Calculated properties

Q: What does r2SCAN meta-GGA give for K2Np4O13 (I4/mmm)?
A: The magnetic moment per atom is 0.0 Bohr magnetons per atom.

Q: What does r2SCAN+U+rVV10 give for CrV2Cl6 (Pc)?
A: The magnetic moment per atom is 0.0 Bohr magnetons per atom.